At the PBE0-D3(BJ) on r2SCAN+rVV10 geometries level, the reaction Si-N + H2O → Si-OH + H-N of one molecule with one Si-N bond in Si46N32C26H28 model of a-SiCN:H at 21 at% H (a single 1.81 Å bond taken as typical, Si under attack has 3 Si–N and 1 Si–C bonds, leaving N bridges 3 Si with angles of 113° and 121° to the attacked bond) (remark: not checked against measurements; the glass is a bond-switching model; other bonds change too; this glass's gap and easiest reactions may be those of defects) shows a reactant complex energy with respect to the isolated molecule and the empty glass of -0.39 eV. At the PBE0-D3(BJ) on r2SCAN+rVV10 geometries level, the reaction Si-C + HF → Si-F + H-C of one molecule with one Si-C bond in hydrogenated amorphous silicon carbide (SiC:H) with 42% H (modelled as Si40C44H60) (at one 1.9 Å bond picked for a low transition state, with the attacked Si bonded to 4 C, and the leaving C to 4 Si at angles of 84°, 104° and 136° to the bond) (remark: not checked against measurements; the glass is a bond-switching model) shows a reactant complex energy with respect to the isolated molecule and the empty glass of -0.37 eV. At the PBE0-D3(BJ) on r2SCAN+rVV10 geometries level, the reaction Si-H + H2O → Si-OH + H2 of one molecule with one Si-H bond in Si36N22C28H54 model of a-SiCN:H at 39 at% H (at a representative 1.5 Å Si–H bond, with the attacked Si coordinated by 1 H, 1 N and 2 C, and the leaving H by 1 Si) (remark: not checked against measurements; the glass is a bond-switching model) shows a reactant complex energy with respect to the isolated molecule and the empty glass of -0.44 eV. According to r2SCAN+rVV10, the reaction Si-CH3 + HF → Si-F + CH4 of one molecule with one Si-CH3 bond in porous organosilica glass (SiCOH) with Me/Si = 2/3 (simulation cell: Si27C18O45H54) (a single 1.84 Å bond, picked for its low product energy, between the attacked Si (bound to 3 O, 1 C) and the leaving C (bound to 3 H, 1 Si, angles to the bond 109°, 111°, 113°)) (remark: not checked against measurements; the glass is a bond-switching model) has a reactant complex energy with respect to the isolated molecule and the empty glass of -0.22 eV. According to r2SCAN+rVV10, the reaction Si-H + NH3 → Si-NH2 + H2 of one molecule with one Si-H bond in hydrogenated silicon nitride glass (SiN:H, H atomic fraction 20%) represented by Si44N62H26 (one 1.49 Å bond chosen for a low-energy final state, first coordination shell 1 H + 3 N around the attacked Si and 1 Si around the leaving H) (remark: not checked against measurements; the glass is a bond-switching model) has a reactant complex energy with respect to the isolated molecule and the empty glass of -0.69 eV. At the rev-vdW-DF2 on r2SCAN+rVV10 geometries level, the reaction Si-H + HF → Si-F + H2 of one molecule with one Si-H bond in amorphous silicon nitride with excess silicon and 13 at.% incorporated H (SiN:H, simulated as Si52N56H16) (at one 1.48 Å bond picked as typical, with the attacked Si bonded to 1 H, 2 N and 1 Si, and the leaving H to 1 Si) (remark: not checked against measurements; the glass is a bond-switching model) shows a reactant complex energy with respect to the isolated molecule and the empty glass of -0.74 eV.